Computed values

cristobalite-type boron orthophosphate / r²SCAN+rVV10 / calculated least direct gap: 8.53 eV